CdGeCl4 [P3m1] by r2SCAN+D4 → enthalpy of formation -1.1 eV atom⁻¹
CsAuTe [P6̄m2] by r2SCAN+rVV10 → enthalpy of formation -0.8 eV atom⁻¹
NdPt₃BeB [P6̄m2] by r2SCAN+rVV10 → enthalpy of formation -0.8 eV atom⁻¹
rhombohedral BaTiO₃ [R3m] by LDA → enthalpy of formation -3.5 eV atom⁻¹ [experiment: BaTiO3 (P4mm): formation enthalpy = -1659.8 kJ/mol (298 K)]